Computed values

When Al2 Ga2 In1 N6 Y1 in P1, triclinic is calculated with PBEsol, the electron effective mass m* is 0.23 m0.
When Mg2 P4 Si1 Sn1 in I-4, tetragonal is calculated with PBEsol+SOC, the electron effective mass m* is 0.51 m0.